Computed values

At the r²SCAN+rVV10 level, an orthorhombic La$_{2}$NiSb(010) slab in Pnma, No. 62 (11.2 Å thick) shows a density of states within about 0.2 eV of the Fermi level of 0.795 states/eV per atom.

At the HSE06 level, an orthorhombic In$_{2}$HfO$_{5}$(001) slab in Cmcm, No. 63 (5.4 Å thick) shows a mean distance to the nearest neighbour of 1.999 Å, a distance between the film's outermost nuclei of 3.501 Å and a shortest distance between two atoms of 1.935 Å.